CoNbSe4 (P-6m2) | rev-vdW-DF2 | calculated band gap: 0.0 eV
LiF2H (R-3m), -2% biaxial strain in the (0001) plane | revPBE+D3(BJ) | calculated band gap: 8.5 eV
LiFe2ZnAs2 (P4mm), -1% uniaxial strain along [001] | PBE | calculated band gap: 0.0 eV
SiWO5 (I4mm), at 3 GPa | HSE06@PBE | calculated band gap: 3.5 eV
NaTiSSe (Pmm2), +3% biaxial strain in the (001) plane, other dimensions held | r2SCAN (remark: doubtful: the gap is so narrow that the bands may be crossed or inverted) | calculated band gap: 0.1 eV
GeHfCSn (R3m), at 3 GPa | PBEsol | calculated band gap: 0.0 eV
KLaTi2O6 (Amm2), +2% uniaxial strain along [100] | PBEsol | calculated band gap: 1.9 eV
Ge2N2O (Cmc2_1), -1.6% biaxial strain in the (001) plane | HSE06@PBE | calculated band gap: 4.4 eV